Calculations on cubic Cd4STe3 [P-43m, cubic] with LDA yield a volume of 30.2 Å³ per atom. With HSE, we obtain for tetragonal TiHfGe2O8 [I-4, tetragonal] (+1.6% biaxial strain in the (001) plane, other dimensions held) an onset of strong absorption (10 per μm) of 4.220 eV, a reflectance at 589 nm of 14.00 %, a refractive index at 589 nm of 2.196, an extinction coefficient at 589 nm of 0.000, a refractive index at 193 nm of 2.423 and an extinction coefficient at 193 nm of 0.921. Calculations on TiMo2TaSi4 [Pmm2] with GGA-PBEsol yield a volume of 14.6 Å³ per atom. Calculations on orthorhombic CH4N2Te [P2_12_12, orthorhombic] (at 0.5 GPa) with r2SCAN+D3(BJ) yield a calculated smallest direct gap of 2.254 eV. With r2SCAN+rVV10, we obtain for NiRe2O8 [P-3] (spins up-up-down) a net magnetic moment of 0.06 μB per atom. Calculations on orthorhombic ZnCaSrP2 [Cmc2_1, orthorhombic] (-3% biaxial strain in the (001) plane) with HSE yield a volume of 22.8 Å³ per atom. Calculations on trigonal Sr3Sc3Ge2NbO14 [P321, trigonal] with MACE-MPA-0 (machine-learned potential) yield a bulk modulus of 91 GPa. Calculations on orthorhombic Li2Na2KRb3Te4 [Fmm2, orthorhombic] with r²SCAN yield a volume of 34.6 Å³ per atom. Calculations on tetragonal TiP [I4_1md, tetragonal] with SOGGA11 yield a volume of 16.3 Å³ per atom. With GGA-PBEsol, we obtain for CoAl2 [Fm-3m] a volume of 14.8 Å³ per atom. Calculations on orthorhombic SnCdO2 [Imma, orthorhombic] with r2SCAN+rVV10 (remark: doubtful: it includes the strain energy of another functional's geometry) yield a formation energy of -1.18 eV per atom. Calculations on tetragonal Pd6LaAs [P4/mmm, tetragonal] with WC (remark: doubtful: it includes the strain energy of another functional's geometry) yield a formation energy of -0.45 eV per atom. With GAM, we obtain for Ge4SiC [P3m1] (at 5 GPa) a volume of 18.5 Å³ per atom. Calculations on CsAlAsH [P3m1] (+0.8% biaxial strain in the (0001) plane) with SCAN yield a volume of 24.9 Å³ per atom. With GGA-PBEsol, we obtain for monoclinic NiPt3Ge4 [Pm, monoclinic] a lowest optical phonon at the zone centre (negative if imaginary) of 65.10 cm⁻¹. With mBEEF, we obtain for trigonal ZnCa2O3 [P-3m1, trigonal] a volume of 12.7 Å³ per atom.